HISS predicts that a near-interface V_O–Cl complex for HfO2/SiO2 on Si(001) (depth 0.1 Å into a-SiO2 above interface 1, the upper Si(001) face) (remark: one site in one model; a metastable level in HSE06; the passivant doesn't stay bonded at the defect; its rebonding leaves an atom further out short of a bond; the same calculation in HSE06 missed its lab check) has an ε(+1/0) − E_VBM, Si of 0.59 eV.

HSE06 gives a missing Si atom near the interface of SiO2 with Si(001) (model 3) (d = 7.6 Å into Si from interface 1, 4 bonded Si neighbours) (remark: one site in one model; this method missed its lab check) an ε(+1/0) − E_VBM, Si of 0.14 eV, an E_CBM(Si) − ε(+1/0) of 0.98 eV, a defect level (+1/0) above EV of a-SiO2 of 3.55 eV, a (+1/0) charge transition level below the CBM of amorphous SiO2 of 3.92 eV, an ε(0/-1) − E_VBM, Si of 0.67 eV and an E_CBM(Si) − ε(0/-1) of 0.46 eV.

r²SCAN predicts that an OH-decorated O vacancy near the interface of Si4O5N2 on an Si(001) substrate (depth in a-Si4O5N2 = 0.3 Å, relative to interface 1) (remark: one site in one model; a lower structure may be missing; its depth differs with its charge; the same calculation in HSE06 missed its lab check) has an ε(0/-1) − E_VBM, Si of 0.67 eV.